DFT results

DFT (r2SCAN) run on titanium sulfide Ti5S8 in No. 12 finished: plasma energy = 1.58 eV, root mean square (RMS) electron velocity on the Fermi surface = 2.23 ×10⁵ m/s, ρ·λ = 46.7 ×10⁻¹⁶ Ω m², lowest free-carrier plasma energy = 1.04 eV, largest principal value of ωp = 2.15 eV, resistivity–mean free path product along the best axis = 26.8 ×10⁻¹⁶ Ω m²
DFT (r2SCAN) run on Mg-Ni-Ga compound MgNi3Ga2 in No. 194 finished: plasma energy = 5.37 eV, root mean square (RMS) electron velocity on the Fermi surface = 6.35 ×10⁵ m/s, ρ·λ = 11.1 ×10⁻¹⁶ Ω m², lowest free-carrier plasma energy = 4.00 eV, largest principal value of ωp = 5.93 eV, resistivity–mean free path product along the best axis = 9.26 ×10⁻¹⁶ Ω m²
DFT (r2SCAN) run on Mg-Pd-Pt-Ga compound Mg3PdPt2Ga3 in No. 189 finished: plasma energy = 5.45 eV, root mean square (RMS) electron velocity on the Fermi surface = 8.00 ×10⁵ m/s, ρ·λ = 14.4 ×10⁻¹⁶ Ω m², lowest free-carrier plasma energy = 5.08 eV, largest principal value of ωp = 5.63 eV, resistivity–mean free path product along the best axis = 14.4 ×10⁻¹⁶ Ω m²
DFT (r2SCAN) run on Y-Pd-Cu compound Y3Pd3Cu in No. 44 finished: plasma energy = 3.59 eV, root mean square (RMS) electron velocity on the Fermi surface = 4.83 ×10⁵ m/s, ρ·λ = 19.3 ×10⁻¹⁶ Ω m², lowest free-carrier plasma energy = 3.18 eV, largest principal value of ωp = 3.87 eV, resistivity–mean free path product along the best axis = 17.2 ×10⁻¹⁶ Ω m²
DFT (r2SCAN) run on Sr-Pd-Pt compound Sr3Pd7Pt2 in No. 166 finished: plasma energy = 2.54 eV, root mean square (RMS) electron velocity on the Fermi surface = 2.23 ×10⁵ m/s, ρ·λ = 22.0 ×10⁻¹⁶ Ω m², lowest free-carrier plasma energy = 2.43 eV, largest principal value of ωp = 2.60 eV, resistivity–mean free path product along the best axis = 21.2 ×10⁻¹⁶ Ω m²
DFT (r2SCAN) run on Sr2InRhO6 in Fm-3m finished: plasma energy = 1.43 eV, root mean square (RMS) electron velocity on the Fermi surface = 1.66 ×10⁵ m/s, ρ·λ = 44.7 ×10⁻¹⁶ Ω m², spin polarization of the current = -100 %
DFT (r2SCAN) run on HfZr5N4 in C2/m finished: plasma energy = 3.33 eV, root mean square (RMS) electron velocity on the Fermi surface = 3.60 ×10⁵ m/s, ρ·λ = 17.3 ×10⁻¹⁶ Ω m², lowest free-carrier plasma energy = 2.43 eV, largest principal value of ωp = 4.17 eV, resistivity–mean free path product along the best axis = 11.2 ×10⁻¹⁶ Ω m²
DFT (r2SCAN) run on Ta-Nb-In compound Ta3Nb2In in No. 12 finished: plasma energy = 2.42 eV, root mean square (RMS) electron velocity on the Fermi surface = 2.23 ×10⁵ m/s, ρ·λ = 20.5 ×10⁻¹⁶ Ω m², lowest free-carrier plasma energy = 2.37 eV, largest principal value of ωp = 2.49 eV, resistivity–mean free path product along the best axis = 19.2 ×10⁻¹⁶ Ω m²
DFT (r2SCAN) run on Au-Zn-Sn compound Au6Zn12Sn in No. 166 finished: plasma energy = 5.31 eV, root mean square (RMS) electron velocity on the Fermi surface = 8.27 ×10⁵ m/s, ρ·λ = 15.6 ×10⁻¹⁶ Ω m², lowest free-carrier plasma energy = 5.04 eV, largest principal value of ωp = 5.83 eV, resistivity–mean free path product along the best axis = 13.3 ×10⁻¹⁶ Ω m²
DFT (r2SCAN) run on Ag-In-Ga compound Ag3In2Ga2 in No. 12 finished: plasma energy = 6.09 eV, root mean square (RMS) electron velocity on the Fermi surface = 9.98 ×10⁵ m/s, ρ·λ = 14.1 ×10⁻¹⁶ Ω m², lowest free-carrier plasma energy = 5.46 eV, largest principal value of ωp = 7.03 eV, resistivity–mean free path product along the best axis = 11.2 ×10⁻¹⁶ Ω m²
DFT (r2SCAN) run on Ca-Pt-Zn-Ga compound Ca2PtZn4Ga3 in No. 115 finished: plasma energy = 5.25 eV, root mean square (RMS) electron velocity on the Fermi surface = 6.89 ×10⁵ m/s, ρ·λ = 13.3 ×10⁻¹⁶ Ω m², lowest free-carrier plasma energy = 3.88 eV, largest principal value of ωp = 5.81 eV, resistivity–mean free path product along the best axis = 11.0 ×10⁻¹⁶ Ω m²
DFT (r2SCAN) run on Sc-Co-Pt compound Sc2CoPt in No. 225 finished: plasma energy = 4.30 eV, root mean square (RMS) electron velocity on the Fermi surface = 6.11 ×10⁵ m/s, ρ·λ = 17.0 ×10⁻¹⁶ Ω m², spin polarization of the current = 92 %
DFT (r2SCAN) run on AgZn2In2 in P4/mbm finished: plasma energy = 8.37 eV, root mean square (RMS) electron velocity on the Fermi surface = 13.3 ×10⁵ m/s, ρ·λ = 9.59 ×10⁻¹⁶ Ω m², lowest free-carrier plasma energy = 7.62 eV, largest principal value of ωp = 9.71 eV, resistivity–mean free path product along the best axis = 7.31 ×10⁻¹⁶ Ω m²
DFT (r2SCAN) run on V4CP2 in P-62m finished: plasma energy = 2.30 eV, root mean square (RMS) electron velocity on the Fermi surface = 1.86 ×10⁵ m/s, ρ·λ = 18.8 ×10⁻¹⁶ Ω m², lowest free-carrier plasma energy = 1.90 eV, largest principal value of ωp = 2.94 eV, resistivity–mean free path product along the best axis = 11.5 ×10⁻¹⁶ Ω m²
DFT (r2SCAN) run on FeNb4C2S4 in No. 10 finished: plasma energy = 2.64 eV, root mean square (RMS) electron velocity on the Fermi surface = 3.85 ×10⁵ m/s, ρ·λ = 28.9 ×10⁻¹⁶ Ω m², lowest free-carrier plasma energy = 1.26 eV, largest principal value of ωp = 3.16 eV, resistivity–mean free path product along the best axis = 21.0 ×10⁻¹⁶ Ω m²
DFT (r2SCAN) run on Ca3Ag7Zn4 in C2/m finished: plasma energy = 4.79 eV, root mean square (RMS) electron velocity on the Fermi surface = 6.66 ×10⁵ m/s, ρ·λ = 15.6 ×10⁻¹⁶ Ω m², lowest free-carrier plasma energy = 4.06 eV, largest principal value of ωp = 5.50 eV, resistivity–mean free path product along the best axis = 12.1 ×10⁻¹⁶ Ω m²
DFT (r2SCAN) run on Sc-W-Tc-Os compound ScWTcOs in No. 216 finished: plasma energy = 3.33 eV, root mean square (RMS) electron velocity on the Fermi surface = 6.11 ×10⁵ m/s, ρ·λ = 28.8 ×10⁻¹⁶ Ω m²
DFT (r2SCAN) run on yttrium cobalt silicide Y2CoSi in No. 38 finished: plasma energy = 2.23 eV, root mean square (RMS) electron velocity on the Fermi surface = 2.55 ×10⁵ m/s, ρ·λ = 27.9 ×10⁻¹⁶ Ω m², lowest free-carrier plasma energy = 1.46 eV, largest principal value of ωp = 2.66 eV, resistivity–mean free path product along the best axis = 21.4 ×10⁻¹⁶ Ω m²
DFT (r2SCAN) run on Sc-Ag-In compound Sc2AgIn3 in No. 25 finished: plasma energy = 3.83 eV, root mean square (RMS) electron velocity on the Fermi surface = 4.69 ×10⁵ m/s, ρ·λ = 16.8 ×10⁻¹⁶ Ω m², lowest free-carrier plasma energy = 3.39 eV, largest principal value of ωp = 4.42 eV, resistivity–mean free path product along the best axis = 13.2 ×10⁻¹⁶ Ω m²
DFT (r2SCAN) run on Ta-Rh-Ir-Cu compound TaRhIrCu in No. 216 finished: plasma energy = 2.97 eV, root mean square (RMS) electron velocity on the Fermi surface = 5.60 ×10⁵ m/s, ρ·λ = 34.2 ×10⁻¹⁶ Ω m²
DFT (r2SCAN) run on Pd-Au-Zn compound Pd6Au2Zn in No. 12 finished: plasma energy = 4.30 eV, root mean square (RMS) electron velocity on the Fermi surface = 3.94 ×10⁵ m/s, ρ·λ = 13.5 ×10⁻¹⁶ Ω m², lowest free-carrier plasma energy = 3.82 eV, largest principal value of ωp = 4.87 eV, resistivity–mean free path product along the best axis = 12.1 ×10⁻¹⁶ Ω m²
DFT (r2SCAN) run on Ni-Cu-Zn compound Ni2CuZn3 in No. 123 finished: plasma energy = 6.51 eV, root mean square (RMS) electron velocity on the Fermi surface = 7.54 ×10⁵ m/s, ρ·λ = 9.43 ×10⁻¹⁶ Ω m², lowest free-carrier plasma energy = 5.99 eV, largest principal value of ωp = 7.44 eV, resistivity–mean free path product along the best axis = 8.31 ×10⁻¹⁶ Ω m²
DFT (r2SCAN) run on Mn-Fe compound Mn3Fe5 in No. 25 finished: plasma energy = 2.84 eV, root mean square (RMS) electron velocity on the Fermi surface = 2.23 ×10⁵ m/s, ρ·λ = 15.8 ×10⁻¹⁶ Ω m², lowest free-carrier plasma energy = 0.98 eV, largest principal value of ωp = 3.44 eV, resistivity–mean free path product along the best axis = 9.87 ×10⁻¹⁶ Ω m²
DFT (r2SCAN) run on Ag2Zn3Al7 in P2/m finished: plasma energy = 7.00 eV, root mean square (RMS) electron velocity on the Fermi surface = 9.91 ×10⁵ m/s, ρ·λ = 10.5 ×10⁻¹⁶ Ω m², lowest free-carrier plasma energy = 6.15 eV, largest principal value of ωp = 7.65 eV, resistivity–mean free path product along the best axis = 9.32 ×10⁻¹⁶ Ω m²